{"formula": "Cr2MnGaN", "sg": "#25", "xc": "r²SCAN", "electric field gradient V_zz at Mn [×10²¹ V/m²]": -9.24, "EFG asymmetry (Mn)": 0.08, "absolute value of eQV_zz/h at the manganese nucleus [MHz]": 73.7, "highest NQR transition frequency for Mn [MHz]": 22.1, "electric field gradient V_zz at Ga [×10²¹ V/m²]": 1.26, "EFG asymmetry (Ga)": 0.91}